First-principles data

At the r2SCAN level, Ca2Nd2NiMnO8 (Cmme) (remark: 4f moments left out; the magnetic order is undecided) shows a site magnetic moment (max.) of 2.82 Bohr magnetons, a magnetisation μ_0M of 0.12 T, an unsigned degree of spin polarisation at E_F of 14 % and an E(lowest non-FM order) − E(FM) of 0.0 meV per magnetic atom. At the r2SCAN level, the (100) surface of monoclinic Sc2Ta3Ge4 (P21/c) shows an E_ad (intact H2O, r2SCAN) of -1.27 eV. According to r2SCAN+rVV10, triclinic Hg3Cd8CrTe12 (P1) (remark: the magnetic order is undecided) has a site magnetic moment (max.) of 3.63 Bohr magnetons, a magnetisation μ_0M of 0.06 T and an E(lowest non-FM order) − E(FM) of 1 meV per magnetic atom. At the HSE06 level, orthorhombic LiCaN (Pnma) shows a theoretical minimum direct band gap of 2.44 eV. At the r2SCAN level, the (11-2) surface of SrBi2 (P21/m) shows an E_vac − E_F of 3.69 eV. At the r2SCAN level, spinel cadmium chromite (Fd-3m) shows a ρ_calc of 5.84 g/cm^3, an energy relative to competing phases of -34 meV per atom and an energy of cohesion of 4.89 eV per atom. When it is measured, the density is 5790 kg/m³. According to r2SCAN, Cd2ZnSe3 (Imm2) has an ε_elec from r2SCAN of 6.56. According to r2SCAN, the (110) surface of orthorhombic PdGa6 (Cmcm) has a surface energy σ of 0.50 J m⁻². At the HSE06 level, triclinic Sr3MgGa8(SeO3)16 (P1) shows a V/N of 13.8 Å^3/atom. According to HSE06, Nd2GeO5 (P21/c) (remark: 4f levels left out) has a theoretical minimum direct band gap of 5.69 eV. According to r2SCAN+rVV10, interstitial He in InTe5 (Cm) has an interstitial helium binding energy of -0.74 eV, a volume change on inserting one He atom of 10.1 Å^3 and a change in total magnetization of the cell upon insertion of one He atom of 0.00 Bohr magnetons. According to r2SCAN, the (10-1) surface of monoclinic Zr6C5 (C2/m) has an E_vac − E_F of 3.40 eV.